{"formula": "Zr6Zn5Ga (001) surface", "sg": "Immm", "case": "Zr2Zn2 termination above Zr2Zn2", "xc": "r2SCAN", "work function φ [eV]": 4.06}
{"formula": "orthorhombic yttrium fluoride", "case": "Hf substituting for Y", "xc": "HSE06", "FWHM at 300 K of the luminescence from hole capture by a centre of charge 0 [eV]": 0.80}
{"formula": "bixbyite yttrium oxide", "case": "defect pair of N substituting for O and Ge substituting for Y", "xc": "r2SCAN", "E(d = 4.97 Å) − E(nearest pair) for q = 0 (lowest found) [eV]": 1.04, "E(d = 5.23 Å) − E(nearest pair) for q = 0 (lowest found) [eV]": 1.13}
{"formula": "CdInPS", "sg": "R3m", "case": "self-trapped hole (STH)", "xc": "r2SCAN+rVV10", "remark": "no self-trapped carrier was found", "trapping energy [eV]": 0.00}
{"formula": "lead bromide iodide (PbIBr)", "sg": "Pnma", "case": "O substituting for Br", "xc": "r2SCAN+rVV10 with HSE06 band edges", "transition level ε(+1/−1) measured from the VBM [eV]": 0.66, "transition level ε(+1/−1) measured down from the CBM [eV]": 2.60}
{"formula": "BaCl4", "sg": "P-1", "xc": "r2SCAN+rVV10", "theoretical VBM–CBM gap [eV]": 2.85}
{"formula": "Ce4Tm11S22 (001) surface", "sg": "C2/m", "case": "S termination above S", "xc": "r2SCAN", "work function φ [eV]": 4.34}
{"formula": "ScAgZn10", "sg": "Pmmm", "xc": "r2SCAN", "cell volume per atom [Å³/atom]": 15.6}
{"formula": "Ag2MgGeSe4", "sg": "I-4", "xc": "r2SCAN+rVV10", "cell volume per atom [Å³/atom]": 25.4}
{"formula": "Ti0.25Hf0.75P2", "sg": "Pnma", "case": "random mixed crystal", "xc": "r2SCAN", "average titanium–phosphorus nearest-neighbour (NN) separation [Å]": 2.64, "average hafnium–phosphorus nearest-neighbour (NN) separation [Å]": 2.70}
{"formula": "Pa3IBr7", "sg": "P3m1", "xc": "r2SCAN+rVV10", "E_exf [meV/Å^2]": 14.5, "E_exfol/atom [meV atom⁻¹]": 66, "vacuum level difference between the two sides of the monolayer [eV]": 0.13}
{"formula": "Gd0.5Er0.5VO4", "sg": "I41/amd", "case": "random mixed crystal", "xc": "HSE06", "remark": "4f levels left out", "theoretical VBM–CBM gap [eV]": 4.50}
{"formula": "rutile tin dioxide", "sg": "P42/mnm", "case": "As substituting for Sn, Δμ at the growth limit of lowest defect ΔH_f", "xc": "r2SCAN with HSE06 band edges", "formation energy with the Fermi level at midgap [eV]": -0.35}
{"formula": "GaAl3N4", "sg": "Cm", "case": "N on Ga's site, in the growth that favours it most", "xc": "r2SCAN with HSE06 band edges", "formation energy with the Fermi level at midgap [eV]": 8.98}
{"formula": "MgHg3S4", "sg": "P-43m", "case": "Mg vacancy defect", "xc": "r2SCAN+rVV10 with HSE06 band edges", "zero-phonon line energy E_ZPL for capture of a hole by the defect with charge +3 [eV]": 0.70, "reorganization energy for hole capture by the q = +3 defect [eV]": 1.11}
{"formula": "Pt2CrS6", "sg": "C2/m", "xc": "r2SCAN+rVV10", "cell volume per atom [Å³/atom]": 18.9}